Computed values

Calculations on monoclinic Zr4HfWN6 (C2/m) with hybrid DFT (HSE06) yield a calculated band gap of 0.00 eV. Calculations on tetragonal CaAgBi2 (P4/nmm) with DFT (LDA) yield a formation energy from the elements of -0.47 eV atom⁻¹.